DFT results

Within PBEsol+SOC, a (111)-oriented surface of cubic cesium hexabromouranate(IV) in No. 225 (19.1 Å film) (remark: doubtful: differences from other cells or methods may come from unequal k-meshes, smearings or other settings) is found to have a net spin moment of 0.17 μB/atom.

A (11-20)-oriented surface of rhombohedral TaVCrC2 in No. 160 (8.9 Å film) was studied in r2SCAN meta-GGA, where its net spin moment equals 0.36 μB/atom.

Within optB88-vdW, CrPS4 in C2/m is found to have a net spin moment of 0.50 μB/atom.

L21 MnRh2Al was studied in MVS, where its net spin moment equals 1.11 μB/atom.